* amorphous SiO2 surface carrying 4.1 × 10¹⁴ OH/cm², those unreacted O-H bonds that were held in place (3 per cell) around the step O-SiHCl2* + H2O → O-SiHCl(OH)* + HCl (earlier: SiHCl3 binds at O-H and loses Cl as HCl), lateral cell size 1.5 nm²: finite-field PBEsol (remark: not checked against measurements; one small patch, and a learned potential made the glass; the product may have lower forms; each bond is taken as a local mode) integrated molar absorption coefficient summed over their IR stretching bands (after the step, field normal to the surface) 107 km/mol
* hydrogen-terminated Si-face 4H-SiC(0001) surface (one H on each surface Si), those unreacted Si-H bonds that were held in place (7 per cell) around the step Si-H* + HfCl4 → Si-HfCl3* + HCl, lateral cell size 1.0 nm²: finite-field PBEsol (remark: not checked against measurements; the product may have lower forms; each bond is taken as a local mode) integrated molar absorption coefficient summed over their IR stretching bands (after the step, field normal to the surface) 45 km/mol